Simulation summary

[DFT-PBEsol] CuFe2Ru9 (P4/mmm, No. 123), on the lattice of Fe2Ni9Cu: average nearest-neighbour interatomic distance = 2.441 angstrom, average distance from the Ru site to its 12 nearest neighbors = 2.464 angstrom